First-principles data

* acetone adsorbed on α-cristobalite SiO2(101) with 4.9 single silanols per nm², coverage 0.61 per nm², intact: r2SCAN+rVV10 (remark: this method missed its lab check) adsorption energy (negative if bound) -0.85 eV
* hexafluorobutadiene adsorbed on Si(100)-(2×1), with one H on each dimer atom, coverage 0.85 × 10¹⁴ cm⁻², molecular state: rev-vdW-DF2//r2SCAN+rVV10 (remark: not checked against measurements; at best metastable, as a reacted form is lower in r2SCAN+rVV10) adsorption energy (negative if bound) -0.27 eV
* AlCl3 adsorbed on a bare amorphous HfO2 slab, coverage 0.84 × 10¹⁴ cm⁻², molecular state: ωB97M-V//r2SCAN+rVV10 (remark: not checked against measurements; one small patch, and a learned potential made the glass; counts from the monomer, though the vapour can be largely dimers) adsorption energy (negative if bound) -3.79 eV